Computed values

We ran PBEsol on TaNbCN (Amm2) (initial symmetry Pm) and found that its lattice constant a is 4.415 Å, its b-axis length is 4.413 Å, its c-axis length is 13.23 Å, its crystal density is 11.59 g/cm^3, its mean NN distance is 2.191 Å and its d_min(Nb–any atom) is 2.184 Å.
We ran PBE on ZnCdSn2O6 (Cm) and found that its calculated lowest direct bandgap is 1.048 eV.
When Ru₃CoNi₄ (P2/m) (+2.25% [001]/[010] shear strain) is calculated with SevenNet-l3i5 (machine-learned potential), the strain energy per atom is 1.099 meV atom⁻¹ and the shear stress is 1.306 GPa.
When Bi₂Ga₂Al₂Se₉ (Pbam) is calculated with PBEsol, the CBM effective mass is 0.14 mₑ.
When LiNbSe₃ (C2/m) is calculated with PBE, the volume per atom is 23.0 Å^3/atom.
We ran RPBE on AuGaCl₄ (C2/m) (remark: doubtful: it includes the strain energy of another functional's geometry) and found that its E_form is -0.58 eV per atom.
We ran PBEsol on TaCoW₂ (F4̄3m) ((001) biaxial strain, ε = +1%) (remark: not the ground state) and found that its DOS within ~0.2 eV of E_F is 0.788 states/eV per atom, its mean Fermi velocity ⟨v_F⟩ is 2.769 10⁵ m/s, its DOS spin polarization near E_F is 3.62 %, its highest spin magnetic moment among all atomic sites is 1.232 Bohr magnetons, its strain energy per atom is 2.880 meV atom⁻¹ and its direction-averaged in-plane stress σ_ip (positive for tension) is 3.278 GPa.
We ran SevenNet-l3i5 (machine-learned potential) on InGaAl2O6 (R3) (+2.4% uniaxial strain along [0001], other dimensions held) and found that its strain energy per atom is 5.395 meV atom⁻¹ and its longitudinal stress in uniaxial tension (+) or compression (−) is 7.120 GPa.
We ran PET-OMAD-S (machine-learned potential) on Zr₅Al₂C₃ (R3̄m) ([0001] axis strained uniaxially by -0.8%) and found that its strain energy per atom is 0.485 meV atom⁻¹ and its longitudinal stress in uniaxial tension (+) or compression (−) is -1.234 GPa.
When MnFe2Pd2Ni7 (P4mm) (+2% biaxial strain in the (001) plane, other dimensions held) is calculated with PET-OMat-S (machine-learned potential), the strain energy per atom is 10.82 meV atom⁻¹ and the direction-averaged in-plane stress σ_ip (positive for tension) is 6.946 GPa.
We ran PET-OMat-S (machine-learned potential) on TaSbO₅ (I4mm) and found that its lowest Γ-point phonon frequency excluding acoustic modes (imaginary reported as negative) is -146.1 cm^-1.
When CaSrHf₂O₆ (P4/mmm) is calculated with LDA (remark: doubtful: it includes the strain energy of another functional's geometry), the E_form is -3.79 eV per atom.
When VW2N3 (P-6m2) is calculated with SevenNet-0 (machine-learned potential), the lowest Γ-point phonon frequency excluding acoustic modes (imaginary reported as negative) is 48.73 cm^-1.
We ran PBE on CrN (chromium(III) nitride) (P6₃/mmc) and found that its DOS within ~0.2 eV of E_F is 0.711 states/eV per atom.
We ran PBE+U on Na₃LiNiO₃ (Cc) and found that its E_form is -1.48 eV per atom.
When WVO₄ (P2₁/c) (ferromagnetic) is calculated with PBE, the lattice constant a is 5.564 Å, the b-axis length is 4.731 Å, the c-axis length is 5.604 Å, the crystal density is 7.531 g/cm^3, the mean NN distance is 1.969 Å and the conventional-cell β is 116.7 deg.
We ran PBE on ZrTi4V2N7 (R3m) and found that its lattice constant a is 3.014 Å, its c-axis length is 51.72 Å, its crystal density is 5.911 g/cm^3, its mean NN distance is 2.114 Å, its shortest Ti–X distance (X in the first shell) is 2.109 Å and its maximum distance from Ti to its first-shell neighbors is 2.140 Å.
We ran r2SCAN on KAgO (I4/mmm) (+4.5% [110]/[001] shear strain) and found that its strain energy per atom is 1.236 meV atom⁻¹ and its shear stress is 0.393 GPa.
We ran WC on HfMoN₂ (P3̄m1) (remark: doubtful) and found that its DOS within ~0.2 eV of E_F is 0.255 states/eV per atom.
When Ru₅Rh (P3̄m1) ((0001) biaxial strain, ε = -2.4%) is calculated with PBE+SOC, the DOS within ~0.4 eV of E_F is 0.927 states/eV per atom.
We ran LDA on AlBAs₂ (P6̄m2) and found that its volume per atom is 18.3 Å^3/atom.
We ran PBEsol on AlN (aluminium nitride) and found that its calculated bandgap energy is 4.04 eV. Experiment gives it a band gap of 6.3 eV (wurtzite, 298 K).
We ran PBEsol on Mg₂InAl₃O₈ (R3̄m) ((101̄0) biaxial strain, ε = -1.5%) and found that its volume per atom is 10.1 Å^3/atom.
When ordered In₀.₈Ga₀.₂Sb (Imm2) is calculated with PBE, the E_form is -0.12 eV per atom.
When RuIr (R3̄m) is calculated with AM05, the DOS within ~0.2 eV of E_F is 0.930 states/eV per atom and the mean Fermi velocity ⟨v_F⟩ is 6.775 10⁵ m/s.
We ran PET-OMat-S (machine-learned potential) on In₃Ga₂AlAs₆ (C2) (remark: without LO-TO splitting) and found that its ω_max(Γ) is 317 cm^-1.
When ZnTe (zinc telluride) (P6₄22) is calculated with PET-OMat-S (machine-learned potential), the Debye temperature from elastic wave velocities is 231.4 K. In the lab, ZnTe (zincblende, F-43m) shows a Debye temperature of 223 K (from elastic constants, low-temperature limit).
When WMoS4 (Pm) is calculated with PBE+D3(BJ), the static relative permittivity is 12.5.
When AgCu2Sn (Amm2) (+1.5% biaxial strain in the (100) plane, other dimensions held) is calculated with optB88-vdW, the DOS within ~0.2 eV of E_F is 0.282 states/eV per atom, the strain energy per atom is 4.443 meV atom⁻¹ and the direction-averaged in-plane stress σ_ip (positive for tension) is 2.702 GPa.
When Sn₂ZrTiO₆ (Pmm2) ([001] axis strained uniaxially by +3%) is calculated with optB88-vdW, the calculated bandgap energy is 1.73 eV.
When Mn₂Ti₄O₉F₂ (C2/m) is calculated with PBE+U, the highest spin magnetic moment among all atomic sites is 4.640 Bohr magnetons.
We ran SevenNet-0 (machine-learned potential) on Ga4Al2P3As3 (P-4m2) and found that its volume per atom is 22.2 Å^3/atom.